Calculated properties

We ran DFT-LDA on CdAlAsTe in R3m and found that its cell volume per atom is 27.2 Å³ per atom.
We ran DFT (r2SCAN) on Ru$_2$N in I4$_1$/amd, tetragonal and found that its theoretical density is 10.63 g/cm³, its average nearest-neighbor distance is 2.029 angstrom, its cell parameter a is 4.047 angstrom, its cell parameter along the c axis is 8.249 angstrom and its mean Ru-site bond distance (CN = 3) is 2.090 angstrom.